* NH₂ adsorbed on the α-quartz SiO₂(0001) surface bearing 9.7 F atoms per nm², intact molecule, surface coverage 0.70 nm^-2: r2SCAN+rVV10 d_min(N_ads-Si_surf) 2.00 Å, N-H(ads)···F hydrogen bond length (shortest, H···F) 2.09 Å, largest change in d(N–H) from the free to the adsorbed molecule -0.007 Å
* SiCl₂N(CH₃)₂ adsorbed on the (010) surface of NiSi with mixed Ni/Si termination (lattice parameters b < a < c): rev-vdW-DF2 d_min(N–Si), adsorbate N to surface Si 1.97 Å, d_min(Si–Ni), adsorbate Si to surface Ni 2.20 Å, shortest Si(adsorbate)–Si(surface) bond length 2.67 Å, d_C–N of the adsorbed species 1.49 Å, d_N–Si of the adsorbed species 1.95 Å, r_max(Si–Cl), adsorbate-internal bonds 2.11 Å